First-principles data

Calculations on the reaction SiH3Cl* → SiH2Cl* + H* on Si-terminated CoSi2(111) precovered with 2.7 Me-amd per nm² (1.49 nm² cell, Me-amd: N,N'-dimethylacetamidinate) with RPBE//rev-vdW-DF2 (remark: the layer has a lower arrangement that the search missed; the clean surface's cell may differ in width; DFT didn't follow the whole path; the clean surface's value is doubtful; it binds differently on the clean surface) yield a ΔΔE_TS (covered − clean, each vs. gas phase) of 0.10 eV.

Calculations on the complex formed by a tungsten atom occupying a hafnium lattice site and a vacant oxygen site in HfZrO4 (HZO) (space group Pc) (polar orthorhombic phase, Hf and Zr in alternate (001) planes, charge -1, spin 1/2, on the O site with 1 Hf and 2 Zr at a mean 2.11 Å, about C1 symmetry, nucleus: Zr with 6 O at 2.02 to 2.27 Å, 3.1 Å from the atom with the most spin) with PBEsol on HSE06 geometries (remark: this charge is never the stable one; the ground state is unsure) yield an integrated spin magnetization in the atom's Voronoi volume of 0.020 electrons.

Calculations on a neutral O atom on C's site in hydrogen-terminated 4H-SiC(11-20) surface (slab area 1.07 nm² per cell) with RPBE//r2SCAN+rVV10 (remark: r2SCAN+rVV10 missed its lab check; includes a rearrangement of the surface; other bonds change too; the dopant has lost some of that site's bonds) yield an E_seg (layer 5 → top layer), negative if favourable of -0.95 eV and a segregation energy from the fifth atomic layer to the second atomic layer (negative if favourable) of -0.59 eV.

Calculations on Nb 4-mer on clean Ge(100) reconstructed p(2×2) with buckled dimers (most stable isomer lying flat on the surface) with r2SCAN+rVV10 (remark: an atom lies within the surface; the flat form isn't level) yield a shortest Nb-Nb bond length in the cluster of 2.62 Å, a minimum distance to surface Ge atoms of 2.60 Å, a Q_Bader of the cluster of 2.60 e, a m_s of the cluster (Hirshfeld, net) of 0.0 μB and an E_adh (vs. isolated cluster at its as-adsorbed geometry, positive if bound) of 13.02 eV.

Calculations on a surface Hf atom (bonded to 7 O, and to F of the adsorbate; 3.8 Å below the adsorbate-free surface's top heavy atom) beside intact adsorbed F2 on non-crystalline HfO2 carrying 6.7 fluorine atoms per nm² of surface (θ = 0.84 nm⁻²) with PBEsol ΔSCF on r2SCAN+rVV10 geometries (remark: its lab check passed, but had no case like this; one small patch, and a learned potential made the glass; the surface is metastable, as it has a lower form; partly dissociated, with a bond stretched by over 18%; its calibration, in a metal, may not carry over; at best metastable, as a reacted form is lower; less sure for a transition metal in a compound) yield a Hf 4f7/2 core ionization energy (relative to the vacuum level of the surface with no adsorbate, calibrated using one experimental peak) of 22.08 eV.

With r2SCAN+rVV10, we obtain for calcium- and silicon-codoped wurtzite GaN, with 8.33% and 8.33% of cation sites occupied, respectively (film orientation (0001), 0% biaxial strain, Ga40Ca4Si4N48 simulation cell, one quasi-random structure) an average effective coordination number of Ga of 3.9, an average bond length of Ga of 1.944 Å, an average effective coordination number of Ca of 4.0, an average bond length of Ca of 2.232 Å, an average effective coordination number of Si of 3.9 and an average bond length of Si of 1.790 Å.

Calculations on a shorted capacitor of polar (Pca21) Hf0.5Zr0.5O2 (001) between O-ended IrO2(100) electrodes (8 cation planes thick, ordered alloy, rutile IrO2 strained to fit the film, abrupt single-domain model, polarization counted from cubic fluorite, with 1/2 N added for each outermost cation at its top interface, at the bottom electrode) with LDA on r2SCAN+rVV10 geometries (remark: the same calculation in r2SCAN+rVV10 missed its lab check; an electrode reconstructed; includes any change in the interface's bonding) yield a change in electron Schottky barrier height on polarization reversal (P away from minus toward the electrode) of 1.81 eV.

With optB88-vdW//rev-vdW-DF2, we obtain for CH2C(C)OH adsorbed on the Ir(100) surface (remark: the same calculation in rev-vdW-DF2 missed its lab check) a ΔE_form with CH4, H2O and H2 gases as the energy reference of 2.70 eV.

Calculations on the 13 O atoms (those within 4 Å of the defect) at interstitial H (charge -1; as H on metal; nearest metals In at 1.8 Å, In at 1.9 Å, Ga at 2.6 Å, Ga at 3.0 Å and Ga at 3.1 Å) in amorphous In-Ga-O with In:Ga = 1:2 with r2SCAN (remark: not checked against measurements; a learned potential made the glass; usually not the lowest form at this charge; includes a lasting rearrangement of the glass; without the cell's charged background, about 0.2 eV higher per unit of positive charge) yield an average defect-induced change in the initial-state O 1s binding energy of the same atoms of -0.18 eV.

With ωB97M-V/C-PCM//B3LYP-D4, we obtain for the SiF-Si bond at a vertex of a ten-atom silicon cage with H caps, as on Si(111), under aqueous H2O2/HCl oxidation (extra explicit H2O: 3, etchant: 1 M and preassociated, oxidation: multistep) (remark: this method missed its lab check; in ωB97M-V/SMD it lies below a neighboring minimum, so is no barrier from that side) a Gibbs energy of activation for TS1 measured from the separated reactants (Si-O formation and H transfer, 25 °C) of 103.5 kJ/mol.

Calculations on an interstitial Ag atom in amorphous hydrogenated silicon carbonitride, a-SiCN:H, containing 39 at.% H (Fermi level in the centre of the gap) with r2SCAN (remark: not checked against measurements; the glass is a bond-switching model; no lower charge was tried) yield a ground-state charge state of -1 e.

With r2SCAN+rVV10, we obtain for the band of the antisymmetric Mo-Cl stretch of Cl bonded to Co and Mo (one mode per cell) at the reacting site after the step MoCl5 → MoCl4* + Cl* on pristine Co(0001) slab (supercell cross-section 0.8 nm²) (remark: the product may have lower forms) an average length of the stretching bonds of 2.410 Å, an interatomic force constant along the bond axis, from the Cartesian Hessian of 6.6 eV/Å² and a participation of the named motion in the band of 73 %.

With r2SCAN, we obtain for one additional N atom incorporated in an amorphous Ti35Si22N43 matrix (in one cell, at the most stable site, with nearby atoms Si 1.73, Ti 2.03, Ti 2.06, Ti 2.28, Ti 2.31 Å away) (remark: a learned potential made the glass) a q_Bader(N) of -1.94 e, an approximate partial molar volume of nitrogen (per atom) of 5.4 Å^3 and a maximum host-atom displacement d_max (found for silicon) of 0.83 Å.

Calculations on an Ag monomer on Rh(110) with PBEsol yield a shortest distance to an Rh atom at the most stable adsorption site of 2.72 Å, a z_ad − z_top(clean) at the lowest-energy site of 1.47 Å, a Bader charge at the most stable site of 0.03 e and a size of the adatom's Hirshfeld spin moment at its lowest-energy binding site of 0.00 μB.

Calculations on water-induced Si–C bond rupture in a low-κ organosilicate modeled as a Si(OH)3-CH3 cluster in aqueous solution (4 further explicit waters, in pure water, an alternative to the lowest path found, dissociative path) with DLPNO-CCSD(T)/CBS//B3LYP-D4 plus ωB97M-V/SMD solvation (remark: this method missed its lab check; rough, as a constrained structure stands in for a saddle) yield a Δ‡G at 25 °C (greatest increase from the reactants or any preceding local minimum) of 220.0 kJ/mol.

Calculations on the complex formed by a lanthanum atom occupying a zirconium lattice site and a titanium atom occupying a zirconium lattice site in m-zirconia (charge 0, spin 1/2, about C1 symmetry, nucleus: O with 3 Zr at 2.06 to 2.14 Å, 2.68 Å from the atom with the most spin) with HSE06 (remark: a lower, rearranged state exists; the sign means little, as η is near 1) yield an eQV_zz/h at the ¹⁷O nucleus of -0.57 MHz and a nuclear quadrupole coupling asymmetry η of 0.92.

Calculations on an ordered monolayer of the carboxylic acid C8H8O2 (R-COOH → RCOO* + H*, R = benzyl, H* on a surface anion) on bare AlN(10-10) (3.24 molecules per nm², 1 per cell) with rev-vdW-DF2 (remark: not checked against measurements) yield a per-molecule reaction energy ΔE_r (from the uncoated surface and gaseous reactant, ΔE_r < 0 favorable) of -4.99 eV and a reaction energy per unit area relative to the uncoated surface and gas-phase molecules (negative = favorable) of -16.2 eV/nm².

With TASK, we obtain for V_O with added N near the a-HfO2/a-Al2O3 interface (depth in a-Al2O3 = 0.1 Å, relative to interface 1) (remark: one site in one model; a metastable level in HSE06; the same calculation in HSE06 missed its lab check) a thermodynamic charge-state transition energy (+1/0) measured from the valence band top of amorphous HfO2 of 1.87 eV.

With RPBE//r2SCAN+rVV10, we obtain for a neutral Al atom on In's site in clean β2(2×4) reconstruction of InAs(001) (periodic surface cell, 2.96 nm²) (remark: r2SCAN+rVV10 missed its lab check) a layer-6-to-layer-2 fourfold-site segregation energy, negative if favourable of 0.24 eV, a ΔE_seg from atomic layer 6 to a threefold site of atomic layer 2 (top layer = 1), negative if favourable of 0.41 eV and a ΔE(6→4), negative when favorable of -0.04 eV.

With HSE06, we obtain for an O vacancy near the interface of SiO2 on relaxed Si0.25Ge0.75(001) (0.0 Å into the amorphous SiO2 from interface 1, at a site bonded to 2 Si, Fermi level at the VBM of Si0.25Ge0.75, against O2 molecules) (remark: one site in one model; not checked against measurements) a formation energy, charge state 0 of 4.58 eV, a formation energy, charge state -1 of 7.89 eV and a formation energy, charge state -2 of 8.98 eV.

With HSE06 on r2SCAN geometries, we obtain for an O atom (neighbours Ga at 1.89 Å (which has 3 O), Zn at 1.96 Å (4 O), Zn at 2.10 Å (4 O), In at 2.20 Å (5 O); H at 2.17 Å; 1.71 Å from the defect) at an O vacancy holding one H (charge 0; as H on metal; the missing O was bonded to 1 In, 2 Ga and 1 Zn; nearest metals Zn at 1.7 Å, Ga at 1.9 Å, Ga at 2.3 Å, In at 2.7 Å and Ga at 3.2 Å) in non-crystalline In–Ga–Zn oxide with [In]:[Ga]:[Zn] = 1:3:6 (remark: not checked against measurements; a learned potential made the glass; it may ionize in a larger cell; this form is never the stable one in HSE06) a ¹⁷O isotropic hyperfine coupling constant of -85.0 MHz, a smallest-magnitude ¹⁷O A-tensor principal component of -71.0 MHz, a ¹⁷O hyperfine tensor eigenvalue of second-largest magnitude of -72.0 MHz and a ¹⁷O hyperfine principal value (largest in magnitude) of -111 MHz.

Calculations on wurtzite ZnO doped with 8.33% Be on the cation sites ((0001) film, -3% biaxial strain, one Zn44Be4O48 SQS, lowest-barrier unconstrained switching path found, 48 f.u.) with r2SCAN (remark: not checked against measurements) yield an energy barrier for polarization reversal of 69.0 meV per formula unit.

With PBEsol, we obtain for the Ruddlesden-Popper phase Ba4Ti3O10 (stress-free, space group Fmm2, the ideal Ruddlesden-Popper cell's axes a ≤ b, single domain at 0 K and fixed strain) (remark: the same calculation in r2SCAN+rVV10 missed its lab check; functionals disagree over twofold along one direction; the cell is polar, so this may be a frozen ferroelectric's response) a min. principal dielectric constant (static) of 39.1, an intermediate principal static dielectric constant of 45.8 and a largest eigenvalue of the static dielectric tensor of 71.7.

Calculations on TDMAT/Al(111) (clean surface) (adsorbed as the whole molecule, 0.91 per square nanometre) with rev-vdW-DF2 (remark: the same calculation in r2SCAN+rVV10 missed its lab check; partly dissociated, with a bond stretched by over 18%) yield an electronic adsorption energy ΔE_ads, exothermic negative of -1.33 eV.